Task: estimate the r2SCAN meta-GGA result for GaNaO2 [I-42d] (-3% biaxial strain in the (100) plane, other dimensions held).
Answer: min. optical phonon freq. at Γ (imag. as negative) 164.3 cm⁻¹, average high-frequency dielectric constant 2.959 and mean long-wavelength refractive index 1.720